Computed values

## (100) tetragonal Mg2Pd surface (I4/mcm, #140), 12.6 Å film
mBEEF results
E_vac − EF: 3.5 eV

## Ta2NbAl2, slab model of the (100) surface, about 14 Å thick (on the ordered crystal's own axes), with In for the outermost Al
optB88-vdW results
E_vac − EF: 4.2 eV

## (010) orthorhombic Ti2CrCN2 surface (Immm, #71), 8.3 Å film
HISS results
E_vac − EF: 4.0 eV

## Sc3GaO, slab model of the (110) surface, about 13 Å thick (on the ordered crystal's own axes), with Y for the outermost Sc
GGA-PBEsol results
E_vac − EF: 2.8 eV

## (010) monoclinic ZrTe2 surface (C2/m, #12), 7.7 Å film
r2SCAN+SOC results
E_vac − EF: 5.0 eV

## YMnPdSi2, slab model of the (100) surface, about 8 Å thick, with Fe for the outermost Mn
LDA results
remark: doubtful: the run may have ended in a false, metastable or unconverged electronic or spin state
E_vac − EF: 4.1 eV

## Fe5Co6Al (Immm), (001) surface, 17.9 Å film
HSE results
E_vac − EF: 4.9 eV

## RuCoGa2 (Fm-3m), (110) surface, 6.2 Å film
LDA results
remark: doubtful
E_vac − EF: 5.1 eV